Simulation summary

Zr2BaSrO6 [Fm-3m, No. 225] by rigid-ion Morse (force field) (remark: doubtful) → energy difference ΔE with respect to the Amm2 ordered configuration 1.758 meV atom⁻¹
KLaTi2O6 [P4/mmm] by B3LYP (remark: doubtful: it includes the strain energy of another functional's geometry) → energy difference ΔE with respect to the Amm2 ordered configuration 25.63 meV atom⁻¹